First-principles data

- gallium monophosphide: r2SCAN+rVV10 enthalpy of formation -0.5 eV/atom [experiment: formation enthalpy -24.4 kcal/mol (sphalerite, 298 K, dissociation pressure)]
- ScWSi [P-62m]: r²SCAN enthalpy of formation -0.4 eV/atom
- silver indium iodide Ag₃InI₆ [P2₁]: r2SCAN+rVV10 enthalpy of formation -0.4 eV/atom
- iron aluminum germanide Fe₄AlGe [P3m1], treated as non-magnetic: r²SCAN enthalpy of formation 0.3 eV/atom
- Be15 Mg1 S8 Se8 [Fmm2]: r2SCANh enthalpy of formation -1.1 eV/atom
- YCu2Ga2 [P4/nmm]: r²SCAN enthalpy of formation -0.5 eV/atom
- Mg-W-Pd compound Mg₂WPd₉ [P4/mmm]: r²SCAN enthalpy of formation -0.3 eV/atom
- Y3CoO6 [Cmc21]: r2SCAN+U enthalpy of formation -3.2 eV/atom